Simulation summary

Calculations on chromium at an interstitial site (Cr_i) in silicon-I (charge +1, spin 5/2, about Td symmetry, nucleus: Si with 4 Si at 2.33 to 2.35 Å, 4.8 Å from the atom with the most spin, mean of 4 alike) with DD-PBE0 on HSE06 geometries yield a N↑ − N↓ in the atom's Voronoi cell of 0.015 electrons.
With r2SCAN on HSE06 geometries, we obtain for a carbon interstitial (C_i) in 4H-silicon carbide (4H polytype, charge +1, spin 1/2, about C1 symmetry, nucleus: C with 4 Si at 1.84 to 1.89 Å, 2.79 Å from the atom with the most spin) a N↑ − N↓ in the atom's Voronoi cell of 0.036 electrons.
Calculations on substitutional boron on the silicon site paired with substitutional carbon on the nitrogen site (BSi–CN) in beta-silicon nitride (charge +1, spin 1/2, on the N site with 3 Si at a mean 1.73 Å, about C1 symmetry, nucleus: Si with 4 N at 1.70 to 1.90 Å, 2.71 Å from the atom with the most spin) with r2SCAN on HSE06 geometries yield a N↑ − N↓ in the atom's Voronoi cell of 0.006 electrons.
With DD-PBE0 on HSE06 geometries, we obtain for hydrogen at an interstitial site (H_i) in m-zirconia (charge 0, spin 1/2, about C1 symmetry, nucleus: Zr with 7 O at 2.08 to 2.26 Å, 3.24 Å from the atom with the most spin) (remark: this charge is never the stable one) a N↑ − N↓ in the atom's Voronoi cell of 0.150 electrons.
Calculations on substitutional carbon on the oxygen site paired with substitutional fluorine on the oxygen site (CO–FO) in baddeleyite-type hafnium oxide (charge +2, spin 1/2, on the O site with 3 Hf at a mean 2.08 Å and the O site with 3 Hf at a mean 2.08 Å, about C1 symmetry, nucleus: Hf with 7 O at 2.03 to 2.23 Å, 3.14 Å from the atom with the most spin) with PBEsol on HSE06 geometries yield a N↑ − N↓ in the atom's Voronoi cell of 0.013 electrons.
Calculations on iron at an interstitial site (Fe_i) in wurtzite gallium nitride (space group No. 186) (charge +1, spin 3/2, about C3v symmetry, nucleus: Fe with 3 N at 2.11 Å and 6 Ga at 2.29 to 2.53 Å, part of the defect and with the most spin) with PBEsol on HSE06 geometries yield a N↑ − N↓ in the atom's Voronoi cell of 2.613 electrons.
With PBEsol on HSE06 geometries, we obtain for C on Si's site next to Ge on Si's site in α-quartz SiO2 (space group P3221) (charge +1, spin 1/2, about C1 symmetry, nucleus: Si with 4 O at 1.61 Å, 4.12 Å from the atom with the most spin) a N↑ − N↓ in the atom's Voronoi cell of 0.000 electrons.